Calculated properties

Compound & Space group & Case & Functional & Result \\
\hline
InPtRuSb & #8 & -1.2% biaxial strain in the (001) plane & DFT-r2SCAN & V/N 19 Å^3/atom \\
ZnMg6S7 & #166 & +1.5% uniaxial strain along [0001], other dimensions held & MACE-MPA-0 (machine-learned potential) & strain energy per atom 1.699 meV per atom; stress along the uniaxial loading direction (positive for tension) 2.043 GPa \\